We ran DD-PBE0 on HSE06 geometries on O on C's site next to interstitial F in 4H-SiC (P63mc) (4H polytype, charge 0, spin 1/2, on the quasi-cubic site of C, about Cs symmetry) and found that its combined contribution of all carbon atoms to the net spin magnetisation is 0.24 electrons, its combined contribution of all fluorine atoms to the net spin magnetisation is 0.02 electrons, its combined contribution of all oxygen atoms to the net spin magnetisation is 0.01 electrons and its combined contribution of all silicon atoms to the net spin magnetisation is 0.72 electrons.